C16H4N2S2F6 (space group P-1, #2); r2SCAN+rVV10; B/G ratio 2.12; P-wave velocity V_P 3.64 km/s; shear sound velocity 1.96 km/s; Debye-averaged speed of sound 2.18 km/s; characteristic Debye temperature Θ 288 K; minimum lattice thermal conductivity 0.83 W/m-K
Fe8Ge2B3 (space group Pmmn, #59); r2SCAN (remark: metallic, and in good metals electrons carry most of the heat); B/G ratio 1.84; P-wave velocity V_P 6.46 km/s; shear sound velocity 3.63 km/s; Debye-averaged speed of sound 4.04 km/s; characteristic Debye temperature Θ 551 K; minimum lattice thermal conductivity 1.6 W/m-K
SrAg2SiSe2S2 (space group C2, #5); r2SCAN; B/G ratio 2.68; P-wave velocity V_P 3.71 km/s; shear sound velocity 1.85 km/s; Debye-averaged speed of sound 2.08 km/s; characteristic Debye temperature Θ 215 K; minimum lattice thermal conductivity 0.50 W/m-K
MgMn2Pd5 (space group I4/mmm, #139); r2SCAN (remark: metallic, and in good metals electrons carry most of the heat); B/G ratio 2.66; P-wave velocity V_P 4.78 km/s; shear sound velocity 2.39 km/s; Debye-averaged speed of sound 2.68 km/s; characteristic Debye temperature Θ 324 K; minimum lattice thermal conductivity 0.87 W/m-K
Hf2Pd9Cu (space group P4/mmm, #123); r2SCAN (remark: metallic, and in good metals electrons carry most of the heat); B/G ratio 2.68; P-wave velocity V_P 4.68 km/s; shear sound velocity 2.33 km/s; Debye-averaged speed of sound 2.62 km/s; characteristic Debye temperature Θ 314 K; minimum lattice thermal conductivity 0.84 W/m-K
FeNi5 (space group C2/m, #12); r2SCAN (remark: metallic, and in good metals electrons carry most of the heat); B/G ratio 2.14; P-wave velocity V_P 6.18 km/s; shear sound velocity 3.31 km/s; Debye-averaged speed of sound 3.70 km/s; characteristic Debye temperature Θ 500 K; minimum lattice thermal conductivity 1.5 W/m-K
Mg15ZnO16 (space group P4/mmm); r2SCAN; B/G ratio 1.30; P-wave velocity V_P 9.46 km/s; shear sound velocity 5.83 km/s; Debye-averaged speed of sound 6.44 km/s; characteristic Debye temperature Θ 911 K; minimum lattice thermal conductivity 2.7 W/m-K
Lu2CoGe2 (space group C2/m, #12); r2SCAN (remark: metallic, and in good metals electrons carry most of the heat); B/G ratio 1.56; P-wave velocity V_P 4.36 km/s; shear sound velocity 2.56 km/s; Debye-averaged speed of sound 2.84 km/s; characteristic Debye temperature Θ 321 K; minimum lattice thermal conductivity 0.76 W/m-K